Calculated properties

orthorhombic Cl6STl2 in Immm, #71 / PET-MAD-S 1.6 (machine-learned potential) / Voigt–Reuss–Hill shear modulus: 9.40 GPa / Young's modulus E in the Hill approximation: 24.29 GPa / Poisson's ratio (Voigt–Reuss–Hill average): 0.292 / longitudinal sound velocity vl (polycrystalline): 2.627 km s⁻¹ / vt (polycrystal): 1.423 km s⁻¹ / Debye temperature ΘD from the average sound velocity: 159.6 K
Nb2MoZn in P4/mmm / GGA-PBEsol / ρλ perpendicular to the c-axis: 13.10 10⁻¹⁶ Ω m² / ρλ along the c-axis: 16.13 10⁻¹⁶ Ω m² / Poisson's ratio (Voigt–Reuss–Hill average): 0.317 / longitudinal sound velocity vl (polycrystalline): 5.723 km s⁻¹ / vt (polycrystal): 2.960 km s⁻¹ / Debye temperature ΘD from the average sound velocity: 391.3 K
hexagonal InPdZr in P63/mmc, #194 / rev-vdW-DF2 (remark: doubtful: it includes the strain energy of another functional's geometry) / formation energy: -0.59 eV atom⁻¹
tetragonal CdSe4Sn3 in P4/mmm, #123, strained +3% in shear between [100] and [001] / BEEF-vdW / N(E) within ~0.2 eV of EF: 0.088 states/eV per atom / strain-induced change in total energy: 1.294 meV atom⁻¹ / shear component of the stress tensor: 0.498 GPa
tetragonal IrPdZr6 in I4/mmm, #139, at the lattice parameters of Ti6IrPd / HSE / calculated electronic band gap: 0.00 eV
Sn2HfSiO6 in R3, -1% biaxial strain in the (0001) plane / HSE / calculated electronic band gap: 2.76 eV
tetragonal TiZr2 in I4/mmm, #139, at the lattice parameters of HfZr2 / r²SCAN+SOC / N(E) within ~0.2 eV of EF: 1.763 states/eV per atom / ⟨vF⟩: 2.431 10⁵ m/s
tetragonal Cu2InMg3 in P4/mmm, #123 / WC / N(E) within ~0.2 eV of EF: 0.301 states/eV per atom
monoclinic AgAuGa4In2La2 in C2, #5 / HSEsol+SOC / calculated electronic band gap: 0.00 eV
Sn2Si3Ge3 in Cm / GFN1-xTB (tight binding) / longitudinal sound velocity vl (polycrystalline): 5.092 km s⁻¹ / vt (polycrystal): 2.646 km s⁻¹ / Debye temperature ΘD from the average sound velocity: 302.0 K
cubic Mg6NTl2 in Fm-3m, #225 / GGA-PBEsol / bulk modulus B: 51 GPa
Li2TiN2 in P-3m1, +2.4% uniaxial strain along [1-100], other dimensions held / r²SCAN / calculated electronic band gap: 1.15 eV
monoclinic KLiO4Zn3 in Cm, #8 / GGA-PBEsol / softest optical mode frequency at q = 0 (negative if unstable): 98.37 1/cm / relative permittivity εr (electronic contribution, averaged over directions): 4.097 / zero-frequency electronic refractive index (directional average): 2.024
tetragonal Fe5Li in P4/mmm, #123 / GGA-PBEsol (remark: doubtful) / N(E) within ~0.2 eV of EF: 0.999 states/eV per atom / spin polarisation in the vicinity of the Fermi level: -15.69 % / Voigt–Reuss–Hill shear modulus: 36.86 GPa / Young's modulus E in the Hill approximation: 100.6 GPa / C11: 342.4 GPa / C12: 3.82 GPa
CaLa2Cd3 in P4/mmm / SevenNet-0 (machine-learned potential) / bulk modulus B: 37 GPa
trigonal Ca2S3Y in P-3m1, #164 / DFT-LDA / mean atomic volume: 20.9 Å³/atom
tetragonal Au2GeS4Zn in I-42m, #121 / PET-MAD-S 1.6 (machine-learned potential) / softest optical mode frequency at q = 0 (negative if unstable): -57.82 1/cm
PdCu2Sn4 in R-3m / SevenNet-0 (machine-learned potential) / softest optical mode frequency at q = 0 (negative if unstable): 53.27 1/cm
cubic GaMgNbOs in F-43m, #216 / PBEsol+DMFT / largest persistent d-electron local moment in the paramagnet: 0.000 μ_B / maximum short-time (τ = 0) d-shell moment: 1.694 μ_B
cubic LiRuZn2 in Fm-3m, #225 / GGA-PBEsol (remark: without LO-TO splitting) / top zone-centre optical mode: 410 1/cm
ZrTa3Si3GeTe4 in Cm / r²SCAN+D3(BJ) / calculated density: 8.403 g/cm^3 / average nearest-neighbor distance ⟨dNN⟩: 2.680 angstrom / cell parameter a: 7.141 angstrom / cell parameter along the b axis: 7.138 angstrom / unit cell dimension c: 10.70 angstrom / conventional-cell β: 109.5 degrees
Na2Ag2Al in Immm / PET-OMAD-S (machine-learned potential) / bulk modulus B: 33 GPa
La6As3P in Cm, +1.5% uniaxial strain along [100] / r²SCAN+SOC / N(E) within ~0.2 eV of EF: 0.739 states/eV per atom / strain-induced change in total energy: 1.092 meV atom⁻¹ / uniaxial stress σ (positive in tension): 0.632 GPa
trigonal AgCs3MoO8W in P3m1, #156 / HSE / calculated lowest direct bandgap: 5.520 eV